Compound  System  Theory  Remark  Result
surface-hydroxylated m-ZrO₂(1̄11) (4.5 OH_br/nm²)  C atom (bonded to 3 H and C; one of 4 alike) of intact adsorbed Si(OEt)4, at a coverage of 0.75/nm²  PBEsol ΔSCF on r²SCAN+rVV10 geometries  its lab check passed, but had no case like this; a bond of the surface opens  C 1s core-level binding energy (CLBE, from the surface's pre-adsorption vacuum level, aligned to one measured peak) 289.93 eV
bare Al(111)  C atom (in C4F4; bonded to F and 2 C; C-F 1.35 Å, C-C 1.35 to 1.45 Å) of reacted hexafluorobutadiene (split into 2 × F (on Al) and C4F4 (on Al)), coverage 0.91 per nm²  PBEsol ΔSCF on r²SCAN+rVV10 geometries  its lab check passed, but had no case like this; other products may be lower  C 1s binding energy (referenced to the Fermi level, calibrated to one measured line) 286.26 eV
bare TiN(100)  C atom (bonded to 3 H and B) of intact adsorbed BMe3, coverage 0.86 per nm²  PBEsol ΔSCF on r²SCAN+rVV10 geometries  its lab check passed, but had no case like this; the hole is probably overscreened in this small cell  C 1s binding energy (referenced to the Fermi level, calibrated to one measured line) 284.63 eV
bare monoclinic HfO2(-111)  C atom (bonded to 2 H, C and S) of intact adsorbed BuSH, coverage 0.76 per nm²  PBEsol ΔSCF on r²SCAN+rVV10 geometries  its lab check passed, but had no case like this  C 1s core-level binding energy (CLBE, from the surface's pre-adsorption vacuum level, aligned to one measured peak) 290.74 eV
amorphous Si3N4 with 4.3 NH2 and 4.3 NH per nm²  C atom (in a molecule with no bond to the surface; bonded to 2 H and 2 C; 2.4 Å above the adsorbate-free surface's top heavy atom) of intact adsorbed Ru(EtCp)2, coverage 0.86 per nm²  HSE06 ΔSCF on r²SCAN+rVV10 geometries  its lab check passed, but had no case like this; one small patch, and a learned potential made the glass; the surface is metastable, as it has a lower form  C 1s core-level binding energy (CLBE, from the surface's pre-adsorption vacuum level, aligned to one measured peak) 289.57 eV
dried amorphous SiO2, with strained, exposed Si and 1.4 free OH per nm²  C atom (bonded to 2 H, N and C) of intact adsorbed (3-aminopropyl)triethoxysilane, coverage 0.69 per nm²  r²SCAN ΔSCF on r²SCAN+rVV10 geometries  its lab check passed, but had no case like this; one small patch, and a learned potential made the glass; the surface is metastable, as it has a lower form  C 1s core-level binding energy (CLBE, from the surface's pre-adsorption vacuum level, aligned to one measured peak) 292.37 eV
bare GaN(10-10)  C atom (bonded to 3 H and Ga; one of 3 alike) of intact adsorbed GaMe3, coverage 1.01 per nm²  r²SCAN ΔSCF on r²SCAN+rVV10 geometries  its lab check passed, but had no case like this; at best metastable, as a reacted form is lower  C 1s core-level binding energy (CLBE, from the surface's pre-adsorption vacuum level, aligned to one measured peak) 287.98 eV
bare Ta(110)  C atom (in C2H5; bonded to 2 H and C, and to 3 Ta of the surface) of reacted GaEt3 (split into C2H5Ga (on Ta), C2H5 (on Ta), C2H4 (on Ta) and H (on Ta)), coverage 0.81 per nm²  r²SCAN ΔSCF on r²SCAN+rVV10 geometries  its lab check passed, but had no case like this; other products may be lower  C 1s binding energy (referenced to the Fermi level, calibrated to one measured line) 284.71 eV
clean Ir(111)  C atom (bonded to 2 H, N and C; one of 2 alike) of intact adsorbed HNEt2, at a coverage of 0.98/nm²  r²SCAN ΔSCF on r²SCAN+rVV10 geometries  its lab check passed, but had no case like this  C 1s binding energy (referenced to the Fermi level, calibrated to one measured line) 285.35 eV
clean Mo(110)  C atom (bonded to 2 H and 2 C) of intact adsorbed CpH, at a coverage of 0.89/nm²  RPBE ΔSCF on r²SCAN+rVV10 geometries  its lab check passed, but had no case like this  C 1s binding energy (referenced to the Fermi level, calibrated to one measured line) 284.88 eV
Si(100)-(2×1), with one Br on each dimer atom  C atom (in CH3; bonded to 3 H, and to Si of the surface) of reacted InMe3 (split into C2H6BrIn (with Br from the slab, with no bond to the surface) and CH3 (on Si)), coverage 0.85 per nm²  PBEsol ΔSCF on r²SCAN+rVV10 geometries  its lab check passed, but had no case like this; other products may be lower  C 1s core-level binding energy (CLBE, from the surface's pre-adsorption vacuum level, aligned to one measured peak) 288.52 eV
Si₀.₅Ge₀.₅(100)-2×1 with 1 ML of Cl (one on every dimer atom)  C atom (bonded to H, N and C; one of 2 alike) of intact adsorbed pyridine, at a coverage of 0.82/nm²  r²SCAN ΔSCF on r²SCAN+rVV10 geometries  one random arrangement of the alloy; a bond of the surface opens; less sure, as electrons probably drifted into a level that the hole pulls down  C 1s core-level binding energy (CLBE, from the surface's pre-adsorption vacuum level, aligned to one measured peak) 291.82 eV